Simulation summary

Compound & Space group & Case & Functional & Remark & Result \\
\hline
adsorbed CH3CH(CH3)O on Pt(111) & - & - & optB88-vdW//rev-vdW-DF2 & the same calculation in rev-vdW-DF2 missed its lab check & E_form (ref. CH4(g), H2O(g), H2(g)) 2.15 eV \\
In2O3(111) (bixbyite, Ia-3, fluorinated surface, 3.4 F/nm²) & - & ligand transfer F* + SiCl2(CH3)2 → Cl* + SiFCl(CH3)2, which hands Cl to a top In atom (originally bonded to 3 O and 3 F), surface area of 1.78 nm² per cell & HSE06-D3(BJ)//r²SCAN+rVV10 & not checked against measurements & ΔE of the deepest bound state found vs. the separated reactants -2.11 eV; ΔEr from the lowest-energy bound state found to the separated products 0.97 eV \\
excess Rh atom in BPSG with B:P:Si = 3:2:14 & - & q = +1, mean over supercells & r²SCAN & the glass is a bond-switching model & Bader charge of Rh at the transition state of migration 0.78 e; net spin moment at the migration saddle point 2 Bohr magnetons; nearest-neighbor distance of Rh at the transition state of migration 2.32 angstrom; E_strain of the glass (transition state of migration) 0.55 eV \\
baddeleyite (ZrO2) & - & O-site Cl paired with a native O interstitial, charge -2, spin 1/2, on the O site with 3 Zr at a mean 2.09 Å, about C1 symmetry, nucleus: Zr with 7 O at 2.05 to 2.21 Å, 3.38 Å from the atom with the most spin & r²SCAN on HSE06 geometries & not checked against measurements & ⁹¹Zr quadrupole coupling constant CQ -28.5 MHz \\
Ga-Zn-O in the amorphous phase (Ga:Zn at. ratio 5:1) & - & O atom (bonded to 3 Ga; 2.82 Å from the defect) at interstitial H (charge -1; as H on metal; nearest metals Ga at 1.6 Å, Zn at 2.2 Å, Zn at 2.8 Å, Ga at 2.9 Å and Ga at 3.0 Å) & r²SCAN & not checked against measurements; a learned potential made the glass; usually not the lowest form at this charge; without the cell's charged background, about 0.2 eV higher per unit of positive charge; with the core hole its sign may differ & initial-state oxygen 1s core-electron binding energy minus its mean value in the film without defects 0.20 eV; O 1s BE shift (initial state only, same atom, defective minus pristine) 0.14 eV \\
the reaction Cu(hfac)2* → Cu(hfac)* + hfac* on Al-terminated θ-CuAl2(001) precovered with 1.6 CH3CH(CH2)CH3 per nm² & - & 1.83 nm² cell, hfac: hexafluoroacetylacetonate & r²SCAN+rVV10//rev-vdW-DF2 & the same calculation in rev-vdW-DF2 missed its lab check on clean surfaces' barriers; the layer has a lower arrangement that the search missed; the saddle has no imaginary mode on a rigid slab; the surface itself rearranges & ETS relative to the gas-phase reactant -6.62 eV; change in apparent activation energy relative to the clean surface, both measured from the gas phase -0.65 eV \\
Au & #225 & Ni on Au's site at the 1/2⟨110⟩ 60° dislocation, slip vector 1/2⟨110⟩ on (111), line sense along ⟨110⟩, one defect per 8.7 Å of dislocation length & GGA-PBEsol & - & nearest-neighbor distance of Ni in the bulk 2.82 angstrom; Löwdin partial charge of Ni in bulk material 0.17 e \\
interstitial H near the interface of Al2O3 on Si(001) & - & 1.0 Å into the amorphous Al2O3 from interface 2, the lower (001) face of Si against Al2O3, bonded to 1 O at charge +1, bonded to 1 Si at charge -1 & r²SCAN & one site in one model; shallow levels aren't counted; its depth differs with its charge & thermodynamically stable charge state with the Fermi level at the Si valence band maximum 1 e; q at EF = E_CBM of Si -1 e \\
quartz (SiO2) & #154 & Si-site C paired with O-site S, charge -1, spin 1/2, about C1 symmetry, nucleus: Si with 4 O at 1.61 to 1.63 Å, 2.62 Å from the atom with the most spin & r²SCAN on HSE06 geometries & a lower, rearranged state exists & atomic spin population (Voronoi partitioning) 0.005 electrons \\
reaction Ti(Cp)* → Ti(cyclo[CCHCHCHCH])* + H* on Si/Ti-terminated Ti5Si3(0001) & - & - & optB88-vdW//rev-vdW-DF2 & this method puts whole depositions too far uphill; the program warned about an electronic state & energy of reaction with all species adsorbed separately -0.58 eV \\
ZrHfO4 & #7 & Hf-site Si paired with Hf-site Si, ordered phase of the alloy, minimum-energy defect configuration at each q & HSE & not checked against measurements & relaxation volume in charge state 0 -8.6 Å³; slope of the defect formation energy versus biaxial strain in the (001) plane (tensile positive) for charge state 0 -9 meV/%; strain derivative of the defect formation energy under uniaxial tension along [100], charge state 0 -119 meV/% \\
gas-phase reaction HF + SiCl(OSiH3)3 → HCl + SiF(OSiH3)3 & - & second reactant: a molecular model of a chloride; surface modeled: silica & ωB97X-D3(BJ) & - & ΔS_rxn at 298 K and 1 bar -7.0 J/(mol K) \\
a-InGaZnO (In:Ga:Zn = 2:3:1) & - & O atom (bonded to 3 In and 1 Ga; 2.88 Å from the defect) at interstitial H (charge -1; as a hydroxyl; nearest metals Ga at 2.5 Å, In at 2.6 Å, In at 2.7 Å, In at 3.0 Å and In at 3.2 Å) & LAK on r²SCAN geometries & such values missed their lab check; a learned potential made the glass; it may ionize in a larger cell; metals trap two of the electrons, and in HSE06 such forms are almost never as stable as charge +1 & C_Q(¹⁷O) -2.60 MHz \\
MgO & #225 & O-site F paired with a Mg vacancy defect, charge 0, spin 1/2, about C4v symmetry, nucleus: Mg with 6 O at 2.01 to 2.23 Å, 2.23 Å from the atom with the most spin & PBEsol on HSE06 geometries & HSE06, which gave the structure, may spread the hole too far; the isotropic part lacks core polarization & isotropic HFCC of magnesium-25 2.75 MHz; anisotropic ²⁵Mg hyperfine coupling constant b (A∥ = a + 2b) -0.50 MHz \\
adsorbed CH3CH2CH2CH3 on Rh(100) & - & - & RPBE//rev-vdW-DF2 & the same calculation in rev-vdW-DF2 missed its lab check & adsorption energy, with more negative values meaning stronger binding 0.34 eV; formation energy (reference species: CH4(g), H2(g)) 2.72 eV \\
MFM capacitor at V = 0 (film: Pca21 Hf0.5Zr0.5O2 (001), both electrodes: W (110)) & - & 8-cation-plane film, ordered cation arrangement, bcc W electrodes strained in-plane to match the film, sharp interfaces, single domain, P referenced to the cubic fluorite phase and pointing up, H interstitial between cation planes 1 and 2 counted from the bottom, 1 per 79 Å², charge-neutral supercell & r²SCAN+rVV10 & not checked against measurements & shortest relaxed H–Zr distance from the added H 2.44 angstrom; shortest relaxed H–O distance from the added H 0.98 angstrom; shortest relaxed H–Hf distance from the added H 2.46 angstrom \\
clean Si(111)-(2×2) adatom–rest-atom surface & - & O atom (bonded to H and C, and to Si of the surface) of intact adsorbed MeOH, surface concentration Γ = 0.65 nm⁻² & r²SCAN on r²SCAN+rVV10 geometries & the real surface's full reconstruction is left out & ground-state Bader charge of O -1.27 e \\
a-HfAl2O5 & - & reaction Hf-O + NH3 → Hf-NH2 + H-O of one molecule with one Hf-O bond, single representative site, r(Hf–O) = 2.12 Å, 6 O on the attacked Hf, 2 Al + 1 Hf on the leaving O, angles to the bond 117°/132° & transition-state theory on r²SCAN+rVV10 & not checked against measurements; a learned potential made the glass; other bonds change too; may be several orders of magnitude too high; the search is unsure in glasses with a metal; the attacked bond doesn't fully break; no tunnelling or back reaction & log₁₀ of the pseudo-first-order rate constant per bond in s⁻¹, in equilibrium with gas at 1 bar and 25 °C -38.0 \\
polar orthorhombic ZrO2 (space group Pca2_1) with 3.12% of the cations replaced by Si and 3.12% by Sn & - & fully relaxed, one Zr30SiSnO64 SQS, uniform shift-across (SA) switching path through Pbcm, O passing through the cation planes & r²SCAN+rVV10 & - & mean anion travel with respect to the cation sublattice 0.838 angstrom; Z* of an anion averaged over its travel -2.02 e \\
Ga-Zn-O in the amorphous phase (Ga:Zn at. ratio 2:1) & - & O atom (bonded to 3 Ga at 1.87 to 1.95 Å), no defects, quench #4 & r²SCAN & such values missed their lab check; a learned potential made the glass & C_Q(¹⁷O) 6.37 MHz; asymmetry parameter η of the electric field gradient tensor 0.34 \\
monoclinic HfO2 & #14 & O-site F paired with Hf-site Y, charge -1, spin 1/2, on the O site with 3 Hf at a mean 2.08 Å, about C1 symmetry, nucleus: Hf with 7 O at 2.04 to 2.26 Å, 5.65 Å from the atom with the most spin & HSE & hardly checked against measurements for such a metal; the orbital term is left out, and may be large; the isotropic part lacks core polarization & isotropic component of the ¹⁷⁷Hf hyperfine tensor 17.8 MHz; axial part (A∥ − A_iso)/2 of the ¹⁷⁷Hf hyperfine tensor -0.43 MHz \\
additional O atom adsorbed on the Si-terminated (10-12) surface of NbSi2 carrying 11.7 preadsorbed O per nm² & - & in-plane cell area 1.53 nm² & optB88-vdW//rev-vdW-DF2 & the same calculation in rev-vdW-DF2 missed its lab check on clean surfaces; the surface itself rearranges; the layer has a lower arrangement that the search missed; may include a further rebuilding of the surface & formation energy (reference species: H2O(g), H2(g)) -1.71 eV; change in adsorption energy relative to the clean surface (positive = weaker binding) -0.09 eV \\
HCHO adsorbed on the Al/Cu-terminated (001) surface of η2-CuAl, indexed with b < c < a & - & - & RPBE//rev-vdW-DF2 & the same calculation in rev-vdW-DF2 missed its lab check & adsorption energy, with more negative values meaning stronger binding -1.59 eV; E_form (ref. CH4(g), H2O(g), H2(g)) 0.77 eV \\
hydroxylated α-Al2O3(0001) termination with 15.3 μ-OH/nm² & - & W atom (in Cl3HOW; bonded to O and 3 Cl, and to 3 O of the surface) of the adsorbed product of the step O-WCl4* + H2O → O-WCl3(OH)* + HCl (earlier: WCl5 binds at O-H and loses Cl as HCl), surface concentration Γ = 0.73 nm⁻² & HSE06 ΔSCF on r²SCAN+rVV10 geometries & not checked against measurements; the product may have lower forms; about the mean of a spin-split line; less sure for a transition metal in a compound & W 4f7/2 BE shift from W with 6 bonded F neighbors in WF6 vapor -7.35 eV \\
gas-phase reaction Fe(C6H6)(C4H6) → Fe(C6H6) + butadiene & - & C4H6: butadiene & a collision-limit estimate on CCSD(T)//PBE0-D3(BJ) & not checked against measurements; a large T1 diagnostic; the program warned about an electronic state & upper limit of log10 k∞ (k∞ in s⁻¹) at 200 °C -11.6; upper limit of log10 k∞ (k∞ in s⁻¹) at 300 °C -6.1; upper limit of log10 k∞ (k∞ in s⁻¹) at 400 °C -2.2 \\
clean La2O3(0001) (hexagonal polymorph) & - & etch step HF(g) → F (on 1 La) + H (on 1 O) (HF splitting its H-F bond, starting over La and O), simulation cell of 1.20 nm² & r²SCAN+rVV10 & not checked against measurements; no saddle was found & activation energy relative to the start of the reaction path 0.00 eV \\
amorphous SiO2 on amorphous InGaZnO4 (model 2) & - & Si atom (bonded to 4 O at 1.57 to 1.77 Å; 2.7 Å from the defect's centre; 5.1 Å into the amorphous SiO2 from the interface) at an O vacancy with added H (charge +3; 4.6 Å into the amorphous SiO2 from the interface) in a stack & r²SCAN ΔSCF on HSE06 geometries & atoms' shifts narrowly missed their lab check; one small model of the interface; includes a wider rearrangement of the stack; atoms move off their sites; the passivant doesn't stay bonded at the defect; the frozen core made Si's shifts 12% too large in test molecules & Si 2p core-level shift relative to the same atom in the defect-free structure 2.21 eV \\
ScF3 (100) facet at its site of sixfold coordination & - & reaction ScI2* + F* + HI(g) → ScI3* + HF(g) at a top Sc atom (originally bonded to 6 F), surface area of 1.62 nm² per cell & rev-vdW-DF2//r²SCAN+rVV10 & not checked against measurements; a state may be metastable & reaction energy for uptake of the ligand 1.07 eV \\
Ga-Zn-O in the amorphous phase (Ga:Zn at. ratio 1:1) & - & Zn atom (bonded to 4 O; 3.92 Å from the defect) at an O vacancy (charge 0; the missing O was bonded to 2 Ga and 1 Zn; nearest metals Ga at 1.7 Å, Zn at 1.9 Å, Ga at 2.9 Å, Ga at 3.0 Å and Ga at 3.6 Å) & r²SCAN & not checked against measurements; a learned potential made the glass; includes a lasting rearrangement of the glass; with the core hole its sign may differ & initial-state zinc 1s core-electron binding energy minus its mean value in the film without defects 0.12 eV; Zn 1s BE shift (initial state only, same atom, defective minus pristine) 0.35 eV \\
Ti3SiC2 & #194 & vacancy-assisted Ag migration, substituting for Si, as a complex with a vacant Si site & PBEsol on r²SCAN geometries & not checked against measurements; activation energies built on it missed their lab check & activation energy for migration within the (001) plane 0.72 eV; E_saddle,max (solute hops) − E_min (solute–vacancy pair) 0.46 eV \\
CaF2 & Fm-3m & Re on Ca's site & HSE & a further charge may be stable; the carriers may be the host's own; a charge may not be stable & maximum stable charge state 4 e \\
an In vacancy near the interface of pseudomorphic In0.5Ga0.5As on InP(001) & - & 8.1 Å into the In0.5Ga0.5As from interface 1, at a site bonded to 4 As & HSE & one site in one model; one charge is only metastable; the defect moves or rebonds away from this site; not converged with the cell's size; this method missed its lab check; includes rebonding & ET,vert(+2→+1) − EV(In0.5Ga0.5As) 0.43 eV; E(q = +1, geometry of q = +2) − E(q = +1, relaxed geometry) 0.63 eV; ΔQ between the relaxed geometries of charge states +2 and +1 11.7 amu^½ Å \\